Calculated properties

gas-phase insertion SiH(N(CH3)2)3 + SiF2 → CH3N(CH3)Si(N(CH3)2)(SiHF2)N(CH3)CH3 by transition-state theory with Eckart tunneling on PBE0-D3(BJ)//ωB97X-D3(BJ) (remark: the same calculation in ωB97M-V missed its lab check on rates; may be far slower at low pressure) -> log10(k∞/cm³ molecule⁻¹ s⁻¹) at 100 °C -22.6, log10(k∞/cm³ molecule⁻¹ s⁻¹) at 200 °C -21.0, log10(k∞/cm³ molecule⁻¹ s⁻¹) at 300 °C -19.9, log10(k∞/cm³ molecule⁻¹ s⁻¹) at 400 °C -19.1